DFT results

gaseous SbCl3(NHMe2)⁺ (doublet, in loosely held pieces, cation of: trichloro(dimethylamine)antimony) was studied in ωB97X-D3(BJ), where its d_min(Sb–Cl) equals 2.331 Å and its Sb–N interatomic distance equals 3.981 Å.
An O atom (bonded to 1 Ga and 3 Zn at 1.83 to 2.41 Å) in amorphous InGaZnO_x (In/Ga/Zn molar ratio 1/3/6) (defect-free, quenched sample 6) was studied in r2SCAN with semicore states (remark: such values missed their lab check; a learned potential made the glass), where its ¹⁷O NMR quadrupolar coupling parameter C_Q equals 2.88 MHz.
One triplet O2 molecule in GeS2 with an amorphous structure (at one cell's bottleneck, centred 2.51 Å from the nearest atom of the undisturbed glass, closest contact O to S 3.06 Å, at the transition state) was studied in r2SCAN+rVV10 (remark: a learned potential made the glass; the search can miss sites where the gas takes an electron or reacts), where its net molecular charge (Bader) equals -0.06 e, its guest-to-free-molecule spin moment ratio equals 0.98, its intramolecular bond length equals 1.226 Å, its largest single-atom displacement of the glass network equals 0.62 Å and its strain energy of the glass network equals 0.26 eV.
Within r2SCAN on HSE06 geometries, Ge on Si's site next to Mg on Si's site in α-quartz SiO2 (space group P3221) (charge -1, spin 1/2, about C1 symmetry, nucleus: Si with 4 O at 1.61 to 1.62 Å, 5.78 Å from the atom with the most spin) (remark: HSE06, which gave the structure, may spread the hole too far; the isotropic part lacks core polarization) is found to have an isotropic hyperfine constant a(²⁹Si) of 1.47 MHz and a silicon-29 dipolar hyperfine coupling constant (A∥ − A_iso)/2 of -0.24 MHz.
AlAs:O (F-43m, [O] = 1.4×10²¹ cm⁻³, 6.25% of the As sublattice) (periodic array of neutral dopants, at the undoped r2SCAN lattice, site symmetry 3m, no spin-orbit coupling) was studied in HSE06 on r2SCAN geometries (remark: not checked against measurements; other states lie between the host-like edges), where its calculated change in Eg with doping (host-like valence edge to host-like conduction edge) equals 0.164 eV and its calculated eigenvalue gap between occupied and empty bands of the doped system on the k-mesh used equals 0.295 eV.
An O atom (bonded to 1 In and 2 Ga; 3.64 Å from the defect) at interstitial H (charge -1; as a hydroxyl; nearest metals Ga at 2.4 Å, In at 2.6 Å, Ga at 2.6 Å, Ga at 2.9 Å and In at 3.2 Å) in amorphous In-Ga-O with In:Ga = 1:5 was studied in r²SCAN (remark: such values missed their lab check; a learned potential made the glass; metals trap two of the electrons, and in HSE06 such forms are almost never as stable as charge +1; includes a lasting rearrangement of the glass), where its ¹⁷O NMR quadrupolar coupling parameter C_Q equals 5.55 MHz and its electric field gradient asymmetry parameter equals 0.33.
Within rev-vdW-DF2, N absorbed interstitially just under the (100) surface of Mo (the most weakly bound atom of an adsorbed layer of 10.1 N atoms/nm² (8 per cell), with the others left on the surface, most stable site 2.15 to 4.3 Å deep) is found to have a greatest distance moved by a host atom under the combined influence of the cell's N atoms of 0.80 Å and a total host strain energy E_strain from all N atoms in the cell of 4.18 eV.
the gas-phase dissociative ionization e⁻ + CoCp(CO)(CNMe) → CoCp(CO)⁺ + CNMe + 2 e⁻ (CNMe: methyl isocyanide) was studied in r2SCAN-D4//ωB97X-D3(BJ) (remark: not checked against measurements; the double hybrid and the other functionals disagree; a ground state's spin is unsure), where its thermodynamic threshold energy at 0 K equals 9.46 eV.
Within r²SCAN, Br bound to the N vacancy in MoN (molybdenum mononitride) (space group Pnma) (Br next to 6 Mo and 8 N) (remark: rough, from a coarse k-mesh) is found to have a relaxation volume ΔV_rel of 14.3 Å3.
Within r2SCAN ΔSCF on HSE06 geometries, a Zr atom (bonded to 1 H at 1.83 Å and 4 O at 1.97 to 2.18 Å; bonded to the added H; 1.1 Å into the amorphous SiO2 from the SiO2/ZrO2 interface nearest the channel's upper face) at interstitial H (charge -1; 2.7 Å into the amorphous SiO2 from the SiO2/ZrO2 interface nearest the channel's upper face) in a stack of (001) silicon with ZrO2 over an interlayer of SiO2 (remark: atoms' shifts narrowly missed their lab check; one small model of the interface; a final state kept from drawing electrons into an empty level; without the defect, a final state kept from drawing electrons into an empty level) is found to have a Zr 3d core-level shift relative to the same atom in the defect-free structure of -0.88 eV.
Within optB86b-vdW on r2SCAN geometries, an Au-for-Ni substitution in NiSi2 (nickel disilicide) (space group Fm-3m) (rich limits set by the pure elements or spontaneous vacancies, ignoring other compounds) (remark: not checked against measurements) is found to have a heat of solution of bulk gold at the Ni-rich limit of 2.49 eV and a heat of solution of bulk gold at the Si-rich limit of 1.51 eV.
A Ge-for-Y substitution adjacent to a Si-for-Y substitution in cubic yttrium(III) oxide (in its lowest form at each charge) was studied in HSE (remark: its two charges lie on unlike sites or axes; not checked against measurements), where its Fermi level above EV at which the stable charge state changes between 0 and -2, for a hydrostatic volume change of -1.5% equals 5.045 eV, its Fermi level above EV at which the stable charge state changes between 0 and -2, for a hydrostatic volume change of +1.5% equals 4.867 eV, its defect level (0/-2) above Ev with -2% biaxial strain in the (001) plane, in the energetically preferred orientation equals 5.085 eV, its defect level (0/-2) above Ev with +2% biaxial strain in the (001) plane, in the energetically preferred orientation equals 4.797 eV, its defect level E(0/-2) − Ev in the most stable orientation, uniaxially stressed along [110] to -1% strain equals 4.955 eV and its defect level E(0/-2) − Ev in the most stable orientation, uniaxially stressed along [110] to +1% strain equals 4.892 eV.
gaseous NiMe2(tmeda)⁻ (doublet, in loosely held pieces, anion of: dimethyl(tetramethylethylenediamine)nickel) was studied in ωB97X-D3(BJ), where its d_min(Ni–C) equals 1.999 Å and its d_min(Ni–N) equals 4.218 Å.
Within PBEsol on HSE06 geometries, a Mn-for-Ge substitution in rutile germanium oxide (space group P4_2/mnm) (charge 0, spin 3/2, about D2h symmetry, nucleus: O with 2 Ge at 1.87 to 1.91 Å and 1 Mn at 1.88 Å, 1.88 Å from the atom with the most spin, mean of 4 alike) is found to have a Fermi contact hyperfine coupling a_iso of ¹⁷O of 0.27 MHz, an axial component of the ¹⁷O hyperfine tensor, (A∥ − A_iso)/2 of -3.58 MHz, a ¹⁷O quadrupole coupling constant of 7.11 MHz and a Voronoi atomic spin population ρ of 0.050 electrons.
Within optB86b-vdW, a bilayer of GaSe-type GaInS2 (S-Ga-In-S from the bottom) on PtSe2 sliding from AbC AccA to AbC BaaB stacking (sites lettered from the bottom, anions in capitals, strained to a common lattice) (remark: not checked against measurements; sensitive to the choice of valence shells) is found to have an interlayer binding energy (in AbC BaaB stacking) of 20.35 meV/Å², a ΔEs per unit cell, starting from AbC BaaB stacking of 20.59 meV per unit cell, a sliding barrier per area (out of AbC BaaB stacking) of 1.721 meV/Å², a sliding energy barrier per cell from AbC AccA stacking of 18.66 meV per unit cell and a peak interlayer shear stress (out of AbC BaaB stacking) of 392 MPa.
CH2OH adsorbed on Rh(211) precovered with 1.7 (MeCp) per nm² (1.78 nm² cell) was studied in RPBE//rev-vdW-DF2 (remark: the same calculation in rev-vdW-DF2 missed its lab check on clean surfaces; the layer has a lower arrangement that the search missed; the clean surface's cell may differ in width), where its adsorption energy relative to that on the clean surface (positive = destabilized) equals 0.22 eV.
the first transition state in the aqueous oxidation of the Si-Ge bond of SiH3-GeH3 (a cluster model of SiGe) by H2O2 with HF (3 further explicit waters, etchant at 1 mol/L, its parts already together, multistep oxidation; at this point: Si-O forms and 4 H transfers) was studied in B3LYP-D4/C-PCM, where its d(Si–Ge) for the bond to the leaving group equals 2.513 Å, its magnitude of the imaginary wavenumber equals 468 cm^-1, its r(Si–O, forming) equals 1.943 Å and its angle between the forming bond and the leaving-group bond equals 174 deg.
Within GGA-PBEsol, a kink in the step along [1-11] on the (110) surface of Ta (space group Im-3m) (unreconstructed, from the vicinal (17 14 -5) surface with kinks 12.3 Å apart and terraces 9.6 Å wide, for the Ta atom with 7 neighbours within 3.41 Å) is found to have a displacement Δz from the ideal bulk site along the outward normal of the vicinal surface of -0.29 Å, an average relative bond-length change Δd/d_bulk of -4.7 % and an εd − EF (occupied states only) of -1.49 eV.
Within r2SCAN+rVV10 with HSE06 band edges, an Ir-for-Mo substitution in hexagonal molybdenum(IV) telluride (remark: such peaks were too low in GaN) is found to have a peak photon energy emitted if electron capture by the +1 charge state is radiative of 0.54 eV.
a vacant oxygen site near the boundary between the Al2O3 overlayer and gallium-terminated GaAs(001) (0.1 Å into the amorphous Al2O3 from interface 1, the upper cation-terminated (001) face of GaAs against Al2O3) was studied in TASK (remark: one site in one model; a metastable level in HSE06; includes a wider rearrangement of the stack; a lower structure may be missing; the same calculation in HSE06 missed its lab check), where its E(+2/+1) − EV, with EV of GaAs equals 1.05 eV.
the gas-phase dissociative electron attachment e⁻ + LaCl2(NiPr2) → LaCl(NiPr2)⁻ + Cl was studied in PBE0-D3(BJ)//ωB97X-D3(BJ) (remark: not checked against measurements), where its thermodynamic threshold energy at 0 K equals 4.62 eV.
Within LAK ΔSCF on r2SCAN geometries, an O atom (of a hydroxyl; neighbours In at 2.18 Å (which has 6 O), Ga at 2.24 Å (6 O), In at 2.25 Å (6 O); H at 0.979 Å; 0.98 Å from the defect) at interstitial H (charge +1; as a hydroxyl; nearest metals Ga at 2.6 Å, In at 2.7 Å, In at 2.8 Å, In at 2.8 Å and Ga at 3.1 Å) in amorphous In-Ga-O with In:Ga = 2:1 (remark: a learned potential made the glass; without the cell's charged background, about 0.2 eV higher per unit of positive charge) is found to have a XPS chemical shift ΔEb of the O 1s level relative to its mean in the defect-free film of 2.00 eV.
One H2O molecule in GeSe with an amorphous structure (at one cell's lowest site, centred 2.83 Å from the nearest atom of the undisturbed glass, closest contact H to Se 2.36 Å) was studied in PBE0-D3(BJ) on r2SCAN+rVV10 geometries (remark: not checked against measurements; a learned potential made the glass), where its binding energy of the dissolved species in the host (free gas as zero, negative if bound) equals -0.49 eV.
Within r2SCAN molecular dynamics, one impact of a neutral 25 eV Ar atom on Si(111) carrying a monolayer of OH, one on every top Si (incident along the normal, aimed at a point 0.1 Å from the highest Si atom, on a line that passes 0.70 Å from H 2.1 Å above the top and 0.18 Å from O 1.7 Å above the top, slab at 0 K, depths below the host's highest atom, negative above it) (remark: one trajectory, not a mean) is found to have an Ek(projectile) at t = 1.2 fs of 25.01 eV, an Ek(projectile) at t = 7.1 fs of 24.85 eV, an Ek(projectile) at t = 13 fs of 22.93 eV, an Ek(projectile) at t = 20.3 fs of 11.39 eV, an Ek(projectile) at t = 21.4 fs of 9.24 eV and an Ek(projectile) at t = 44.6 fs of 0.50 eV.